Computed values

Task: estimate the LDA result for tetragonal (P42/nmc) HfO2 with Zr on 25% of the cation sites, with the dopants filling adjacent cation planes in turn, normal to the polar phase's b axis (stress-free, Hf24Zr8O64 cell) (remark: not checked against measurements).
Answer: mean optical dielectric constant 5.32

Q: What does GGA-PBEsol give for (Si, Sn)-codoped t-HfO₂ (P42/nmc) with dopants on 3.12% and 3.12% of cation sites, respectively (cell and ions relaxed to zero stress, single Hf₃₀SiSnO₆₄ SQS cell) (remark: not checked against measurements; the tetragonal cell is distorted, and is tetragonal only on average)?
A: The mean optical dielectric constant is 5.08.